Calculations on Fm-3m K2O(110) on Cmc21 Rb2S3(110), fit 2 with r2SCAN+rVV10 with HSE06 band edges yield a valence band offset (K2O relative to Rb2S3) of 0.630 eV and a conduction band offset (K2O relative to Rb2S3) of 1.45 eV.

With r2SCAN+rVV10 with HSE06 band edges, we obtain for R-3c Al2O3(11-23) on P42/nmc ZrO2(001) a valence band offset (Al2O3 relative to ZrO2) of 0.661 eV and a conduction band offset (Al2O3 relative to ZrO2) of 3.17 eV.